Simulation summary

tetragonal AuPbTeF (P4/nmm)
functional: PBEsol
lowest optical phonon at the zone centre (negative if imaginary): -30.55 cm⁻¹

CsRb3Na2Li2Te4 (Fmm2)
functional: PET-OMat-S (machine-learned potential)
lowest optical phonon at the zone centre (negative if imaginary): 42.61 cm⁻¹

triclinic C28H14Cl2N4 (P-1), +1.5% isotropic strain within the (001) plane
functional: rVV10
lowest optical phonon at the zone centre (negative if imaginary): 49.92 cm⁻¹

Sr2CN2F2 (P-3m1)
functional: PET-MAD-S 1.6 (machine-learned potential)
lowest optical phonon at the zone centre (negative if imaginary): 71.00 cm⁻¹

triclinic Mg2CoAs2O8 (P-1)
functional: PET-OMat-S (machine-learned potential)
lowest optical phonon at the zone centre (negative if imaginary): 73.80 cm⁻¹

GeSn5N8 (F-43m)
functional: PBEsol
lowest optical phonon at the zone centre (negative if imaginary): 93.26 cm⁻¹

tetragonal MgNi6Ga (P4/mmm)
functional: HSE06
lowest optical phonon at the zone centre (negative if imaginary): 141.2 cm⁻¹

C16H22Br6F2Sb2Sn (P-1)
functional: SevenNet-l3i5+D3(BJ) (machine-learned potential)
lowest optical phonon at the zone centre (negative if imaginary): 26.39 cm⁻¹

trigonal BaMn2F6 (P-31m)
functional: MACE-MPA-0 (machine-learned potential)
lowest optical phonon at the zone centre (negative if imaginary): 63.54 cm⁻¹

orthorhombic ordered ZrS1.5Se0.5 (Fmm2)
functional: rVV10
lowest optical phonon at the zone centre (negative if imaginary): 56.31 cm⁻¹

tetragonal Co4Pt5Cu (P4/mmm)
functional: MACE-MPA-0 (machine-learned potential)
lowest optical phonon at the zone centre (negative if imaginary): 44.42 cm⁻¹

PtCd4 (Ccce)
functional: SevenNet-l3i5 (machine-learned potential)
remark: doubtful
lowest optical phonon at the zone centre (negative if imaginary): 11.44 cm⁻¹

rhombohedral ScTlS2 (R-3m)
functional: PBEsol
lowest optical phonon at the zone centre (negative if imaginary): 55.33 cm⁻¹

tetragonal PbS2 (P4/nmm)
functional: PET-OMat-S (machine-learned potential)
lowest optical phonon at the zone centre (negative if imaginary): 22.14 cm⁻¹

tetragonal SnHg3Se4 (I4/mmm)
functional: PET-OMat-S (machine-learned potential)
lowest optical phonon at the zone centre (negative if imaginary): 25.17 cm⁻¹

Mg2In2S3Te2 (P-3m1)
functional: BEEF-vdW
lowest optical phonon at the zone centre (negative if imaginary): 20.35 cm⁻¹

monoclinic C6H2F4O2 (P2_1/c)
functional: rVV10
lowest optical phonon at the zone centre (negative if imaginary): 47.15 cm⁻¹

triclinic C20H20F6O4PS12 (P-1), external pressure of 6 GPa
functional: r2SCAN+D3(BJ)
lowest optical phonon at the zone centre (negative if imaginary): 55.67 cm⁻¹

trigonal Li7Au2 (P-31m)
functional: PBEsol
lowest optical phonon at the zone centre (negative if imaginary): 59.87 cm⁻¹

orthorhombic ordered ZnSe0.125Te0.875 (Pmm2)
functional: PBEsol
lowest optical phonon at the zone centre (negative if imaginary): 41.08 cm⁻¹

tetragonal MnFe2In (P4/mmm)
functional: PBEsol
lowest optical phonon at the zone centre (negative if imaginary): 139.2 cm⁻¹

orthorhombic Cr2Ir3Pt3 (Fmmm)
functional: PET-OMat-S (machine-learned potential)
lowest optical phonon at the zone centre (negative if imaginary): 67.10 cm⁻¹

Np (P4/nmm), +3% biaxial strain in the (001) plane
functional: r2SCAN
lowest optical phonon at the zone centre (negative if imaginary): 62.85 cm⁻¹

triclinic C3S8 (P-1), external pressure of 6 GPa
functional: rVV10
lowest optical phonon at the zone centre (negative if imaginary): 61.44 cm⁻¹

Rh2CoPb (I4/mmm)
functional: PET-OMat-S (machine-learned potential)
lowest optical phonon at the zone centre (negative if imaginary): 123.5 cm⁻¹

hexagonal Mn2SbN (P-6m2)
functional: SevenNet-0 (machine-learned potential)
remark: not the ground state
lowest optical phonon at the zone centre (negative if imaginary): -202.9 cm⁻¹

orthorhombic Ag9Cu (Pmmm)
functional: PET-MAD-S 1.6 (machine-learned potential)
lowest optical phonon at the zone centre (negative if imaginary): 26.12 cm⁻¹

ScGa3C3 (P63/mmc)
functional: PBEsol
lowest optical phonon at the zone centre (negative if imaginary): 75.06 cm⁻¹

Cs3H2F (Immm)
functional: PET-MAD-S 1.6 (machine-learned potential)
lowest optical phonon at the zone centre (negative if imaginary): 41.01 cm⁻¹

tetragonal ZrIr2SiGe (I4mm)
functional: PET-OMat-S (machine-learned potential)
lowest optical phonon at the zone centre (negative if imaginary): 29.14 cm⁻¹

Ca3CoNb2O9 (P-3m1)
functional: PBEsol
lowest optical phonon at the zone centre (negative if imaginary): -175.1 cm⁻¹

monoclinic Fe2CoPt8 (C2/m)
functional: SevenNet-l3i5 (machine-learned potential)
remark: doubtful: it relaxed to a cell whose proportions differ from the given one's by over 8%
lowest optical phonon at the zone centre (negative if imaginary): 64.15 cm⁻¹